Computed values

gallium monoarsenide, missing As atom complexed with Zn substituting for Ga (VAs–ZnGa), charge -1, spin 1/2, about Cs symmetry, nucleus: Ga with 4 As at 2.45 to 2.46 Å, 4.14 Å from the atom with the most spin, mean of 2 alike; HSE06 hybrid DFT (remark: this charge is never the stable one; the isotropic part lacks core polarization); principal ⁶⁹Ga hyperfine value (smallest in size): 139 MHz; principal ⁶⁹Ga hyperfine value (middle in size): 141 MHz; principal ⁶⁹Ga hyperfine value (largest in size): 159 MHz
gallium mononitride, Be at an interstitial site complexed with Fe substituting for Ga (Beᵢ–Fe_{Ga}), charge +1, spin 2, about Cs symmetry, nucleus: Ga with 4 N at 1.92 to 1.96 Å, 3.23 Å from the atom with the most spin; HSE06 hybrid DFT (remark: the isotropic part lacks core polarization); principal ⁶⁹Ga hyperfine value (smallest in size): 11.0 MHz; principal ⁶⁹Ga hyperfine value (middle in size): 11.6 MHz; principal ⁶⁹Ga hyperfine value (largest in size): 14.6 MHz
beta-gallium sesquioxide, O self-interstitial complexed with Zr substituting for Ga (Oᵢ–Zr_{Ga}), charge 0, spin 1/2, on the Ga site with 6 O at a mean 2.00 Å, about C1 symmetry, nucleus: Ga with 5 O at 1.86 to 2.00 Å, 2.0 Å from the atom with the most spin; HSE06 hybrid DFT (remark: this charge is never the stable one; the isotropic part lacks core polarization); principal ⁶⁹Ga hyperfine value (smallest in size): -88.2 MHz; principal ⁶⁹Ga hyperfine value (middle in size): -91.2 MHz; principal ⁶⁹Ga hyperfine value (largest in size): -96.6 MHz
indium gallium zinc oxide [P2/m], Zn-on-Ga antisite complexed with Li substituting for Zn (ZnGa–LiZn), Ga and Zn ordered in rows, charge +1, spin 3/2, about C1 symmetry, nucleus: Ga with 5 O at 1.87 to 2.14 Å, 1.91 Å from the atom with the most spin; HSE06 hybrid DFT (remark: the isotropic part lacks core polarization); principal ⁶⁹Ga hyperfine value (smallest in size): -26.8 MHz; principal ⁶⁹Ga hyperfine value (middle in size): -27.4 MHz; principal ⁶⁹Ga hyperfine value (largest in size): -28.2 MHz
α-Al2O3 [R-3c], Ga on Al's site next to Zn on Al's site, charge 0, spin 1/2, about C1 symmetry, nucleus: Ga with 6 O at 1.89 to 2.09 Å, part of the defect, 4.26 Å from the atom with the most spin; HSE06 hybrid DFT (remark: HSE06, which gave the structure, may spread the hole too far; the isotropic part lacks core polarization); principal ⁶⁹Ga hyperfine value (smallest in size): -9.68 MHz; principal ⁶⁹Ga hyperfine value (middle in size): -10.3 MHz; principal ⁶⁹Ga hyperfine value (largest in size): -10.5 MHz
zinc-blende GaP [F-43m], Si on P's site, charge 0, spin 1/2, about Cs symmetry, nucleus: Ga with 1 Si at 2.36 Å and 3 P at 2.36 to 2.38 Å, 2.36 Å from the atom with the most spin; HSE06 hybrid DFT (remark: probably depends on the cell's size; sensitive to the k-mesh; rough, as it's sensitive to the k-mesh; the isotropic part lacks core polarization); principal ⁶⁹Ga hyperfine value (smallest in size): -38.2 MHz; principal ⁶⁹Ga hyperfine value (middle in size): -38.8 MHz; principal ⁶⁹Ga hyperfine value (largest in size): -40.6 MHz